First-principles data

Fe9Ga2O12 [P-1, #2] by r2SCAN+U → shear modulus μ 71 GPa, modulus of elasticity in tension 187 GPa
Tb2Ni2Zn [Immm] by r2SCAN → shear modulus μ 34 GPa, modulus of elasticity in tension 90 GPa